Calculated properties

At the scalar-relativistic r2SCAN level, an isolated neutral C–Mo atom pair (C → Mo (at rest), vs. E_lab, classical scattering on the repulsive part of V(r), lowest state found) (remark: not checked against measurements) shows a nuclear stopping cross-section S_n(E) at E = 113 eV of 53.4 eV Å², a nuclear stopping cross-section S_n(E) at E = 338 eV of 96.4 eV Å², a nuclear stopping cross-section S_n(E) at E = 1125 eV of 151 eV Å² and a nuclear stopping cross-section S_n(E) at E = 3376 eV of 198 eV Å². According to ωB97X-D3(BJ), gaseous SiCl2(CH2CH2CH3)(OB(OSiH3)2) has an electric dipole moment of 2.03 D. At the transition-state theory on r2SCAN+rVV10 with RPBE's prefactor level, a single Cu adatom at a B step (with a triangular microfacet) of Co(0001) (remark: this method missed its lab check on barriers; the prefactor is assumed, and may be tenfold off) shows an interlayer mass-transport rate per path, exchange mechanism, downward, at 25 °C of 9.8e+09 s⁻¹ and an interlayer mass-transport rate per path, exchange mechanism, downward, at 100 °C of 2.7e+10 s⁻¹. According to r2SCAN+rVV10, a surface Ru atom (bonded to H and 9 Ru; level with the adsorbate-free surface's top heavy atom; one of 3 alike) beside reacted HBr (split into Br (on Ru) and H (on Ru)) on clean (0001) surface of ruthenium (coverage 0.99 × 10¹⁴ cm⁻²) (remark: other products may be lower) has a bond distance R(Ru–H) of 1.90 Å, a d_min(Ru–Ru) of 2.58 Å and a maximum bond distance r_max(Ru–Ru) of 2.73 Å. At the LAK ΔSCF on r2SCAN geometries level, an O atom (neighbours Ga at 1.85 Å (which has 3 O), Ga at 1.87 Å (5 O), Zn at 1.90 Å (4 O); 2.91 Å from the defect) at interstitial H (charge -1; as H on metal; nearest metals Ga at 1.5 Å, In at 3.0 Å, Ga at 3.2 Å, Ga at 3.4 Å and Ga at 3.5 Å) in low-density a-InGaZnO₄ model with ρ = 4.75 g·cm⁻³ (remark: not checked against measurements; a learned potential made the glass; usually not the lowest form at this charge; without the cell's charged background, about 0.2 eV higher per unit of positive charge) shows a XPS chemical shift ΔE_b of the O 1s level relative to its mean in the defect-free film of -0.40 eV. At the HSE level, Mg on Sn's site in rutile SnO2 (P42/mnm) (remark: this charge state isn't settled) shows a d_min(Mg–O), q = -1 of 2.02 Å, a distance of the Mg atom from the lattice site, charge -1 of 0.12 Å, a d_min(Mg–O), q = -2 of 2.08 Å and a distance of the Mg atom from the lattice site, charge -2 of 0.00 Å. According to GGA-PBEsol, lutetium-doped wurtzite GaN (33.3% of cation sites) ((0001) epitaxial film, +1% biaxial strain, alloy modeled by one Ga₃₂Lu₁₆N₄₈ SQS) (remark: not checked against measurements) has an ε_11^S (static, ⊥ c) of 11.28 and a static dielectric tensor component ε_33 at fixed strain of 14.41. At the rev-vdW-DF2 level, RhCl(PF₃)₂(a) → RhCl(PF₃)(a) + PF₃(a) on chlorine-precovered rhodium (111) at 2.5 Cl nm⁻² (simulation cell of 1.57 nm² in the surface plane) (remark: this method missed its lab check on clean surfaces' barriers; no saddle, as the path falls straight to the products) shows a barrier along the proposed path, relative to the gas-phase reactant of -3.30 eV. At the HSE level, Mn on Zn's site in wurtzite ZnO (P63mc) (charge +2, spin 3/2, about Cs symmetry, nucleus: Zn with 4 O at 1.93 to 2.04 Å, 3.33 Å from the atom with the most spin, mean of 2 alike) (remark: the isotropic part lacks core polarization) shows an isotropic hyperfine coupling constant of ⁶⁷Zn of 2.24 MHz and a ⁶⁷Zn dipolar hyperfine coupling T (A∥ = a_iso + 2T) of 0.33 MHz. At the r²SCAN level, N on O's site in amorphous In-Zn oxide (In:Zn = 1:5) (at an O site originally bonded to Zn at 1.94 Å, Zn at 1.94 Å, Zn at 2.03 Å, Zn at 2.14 Å) (remark: a learned potential made the glass; not checked against measurements, and a related check on crystals missed; a single hole may be bound too weakly; one site in one model; in a larger cell the conduction band may take its electrons) shows a (0/1-) level's depth below the conduction band minimum of 0.21 eV and an acceptor ionization energy (0/1-) of 0.66 eV. At the PBEsol ΔSCF on r2SCAN+rVV10 geometries level, a C atom (bonded to 3 H and Al; one of 2 alike) of intact adsorbed AlMe2(OiPr) on Ir(111) with one fcc-bound O atom per four top-layer Ir atoms (2×2 periodicity) (coverage 0.98 × 10¹⁴ cm⁻²) (remark: its lab check passed, but had no case like this; at best metastable, as a reacted form is lower) shows a C 1s core-level binding energy relative to E_F (calibrated against one experimental peak) of 282.47 eV. According to scalar-relativistic PBE0, an isolated pair of neutral Li and Rh atoms (lowest electronic state found, relative to the separate atoms) (remark: not checked against measurements) has an interatomic potential at 0.1 Å of 9135.5 eV, an interatomic potential at 0.125 Å of 6291.1 eV, an interatomic potential at 0.15 Å of 4553.1 eV, an interatomic potential at 0.2 Å of 2671.5 eV, an interatomic potential at 0.25 Å of 1733.1 eV and an interatomic potential at 0.3 Å of 1173.0 eV.